DFT results

Calculations on Ag on the Cu site in Al$_{4}$Cu$_{4}$La$_{3}$ in I$\bar{4}$2m, no. 121 (sublattice concentration 1/12) with HSE12 yield a near-Fermi-level density of states (DOS, window half-width ≈ 0.4 eV) of 0.387 states/eV per atom.
With HLE17, we obtain for Lu$_{5}$Si$_{3}$ in P6$_{3}$/mcm, no. 193 a near-Fermi-level density of states (DOS, window half-width ≈ 0.4 eV) of 0.431 states/eV per atom.
Calculations on W on the Hf site in HfInMg$_{2}$ in P4/mmm, no. 123 (sublattice concentration 1/8) with BEEF-vdW yield a near-Fermi-level density of states (DOS, window half-width ≈ 0.4 eV) of 0.454 states/eV per atom.
With GGA-PBEsol, we obtain for neutral Pd on the Ga site in Cu$_{3}$GaPd$_{4}$ in I4/mmm, no. 139 (simulation box of 32 atoms) a near-Fermi-level density of states (DOS, window half-width ≈ 0.4 eV) of 0.408 states/eV per atom.
Calculations on neutral Ag on the Ti site in AgAlRuTi in I$\bar{4}$m2, no. 119 (simulation box of 36 atoms) with r2SCAN+SOC yield a near-Fermi-level density of states (DOS, window half-width ≈ 0.4 eV) of 0.461 states/eV per atom.
With optPBE-vdW, we obtain for CuTi$_{3}$Zn$_{2}$ in P4/mmm, no. 123 a near-Fermi-level density of states (DOS, window half-width ≈ 0.4 eV) of 1.166 states/eV per atom.
Calculations on Co substituting for In (site 1 of 2) in InSb in Cmcm (8.33% Co) with LDA yield a near-Fermi-level density of states (DOS, window half-width ≈ 0.4 eV) of 0.491 states/eV per atom.
With GGA-PBEsol, we obtain for neutral Ta on the Ir site in IrTa$_{3}$Zr$_{2}$ in P6$_{3}$/mmc, no. 194 (simulation box of 36 atoms) (remark: doubtful: the average over energy may be far from the value at the Fermi level itself, and can even change the other way) a near-Fermi-level density of states (DOS, window half-width ≈ 0.4 eV) of 0.800 states/eV per atom.
With GGA-PBEsol, we obtain for a neutral Y self-interstitial in P$_{5}$ScY$_{4}$ in I4/m, no. 87 (simulation box of 30 atoms) a near-Fermi-level density of states (DOS, window half-width ≈ 0.4 eV) of 0.237 states/eV per atom.
With HSEsol, we obtain for K$_{2}$O$_{6}$TaZr in Fm$\bar{3}$m, no. 225 a near-Fermi-level density of states (DOS, window half-width ≈ 0.4 eV) of 0.378 states/eV per atom.
With r²SCAN, we obtain for Fe on the Mo site (next to 2 Mo and 6 V) in Mo$_{4}$V$_{3}$ in R$\bar{3}$, no. 148 (sublattice concentration 1/16) a near-Fermi-level density of states (DOS, window half-width ≈ 0.4 eV) of 0.651 states/eV per atom.
Calculations on the neutral Te vacancy (site 3 of 3) in Mo$_{2}$S$_{5}$Te$_{3}$Ti$_{2}$ in P3m1, no. 156 (simulation box of 36 atoms) with rVV10 yield a near-Fermi-level density of states (DOS, window half-width ≈ 0.4 eV) of 0.646 states/eV per atom.